Simulation summary

| Crystal | Space group | Case | Functional | Remark | ω_max(Γ) [cm-1] |
|---|---|---|---|---|---|
| Ba2InSbO6 | Fm-3m, cubic | - | r2SCAN meta-GGA | without LO-TO splitting | 750 |
| SnGeSi6 | P-42m, tetragonal | under biaxial strain of +2.4% in the (001) plane, other dimensions fixed | DFT (PBEsol) | without LO-TO splitting | 441 |
| K2SrMg2S4 | C2/m, monoclinic | - | r2SCAN meta-GGA | without LO-TO splitting | 405 |
| Sc2GaN3 | Immm, orthorhombic | - | PET-OMAD-S (machine-learned potential) | without LO-TO splitting | 606 |
| PbAl2Si2O8 | P-3, trigonal | - | DFT (PBEsol) | without LO-TO splitting | 1144 |
| AgHfSb | P4/nmm, tetragonal | - | DFT (PBEsol) | without LO-TO splitting | 167 |
| BeHg4Se5 | I-4, tetragonal | +1% isotropic strain within the (001) plane | vdW-DF2 | without LO-TO splitting | 365 |
| CsYTeSe | R3m, rhombohedral | with the lattice vectors of CsAcTeSe | r2SCAN meta-GGA | without LO-TO splitting | 159 |
| Sn4Si3C | P3m1, trigonal | +0.75% isotropic strain within the (0001) plane | GFN1-xTB (tight binding) | without LO-TO splitting | 546 |
| MgAl2TiO6 | R3, rhombohedral | - | rigid-ion Morse (force field) | without LO-TO splitting | 851 |
| V2MoCr | Fm-3m, cubic | +0.75% uniaxial deformation along [110] | r2SCAN meta-GGA | without LO-TO splitting | 307 |
| MgHg2ZnSe4 | R3m, rhombohedral | +1.6% uniaxial deformation along [0001] | SevenNet-0 (machine-learned potential) | without LO-TO splitting | 254 |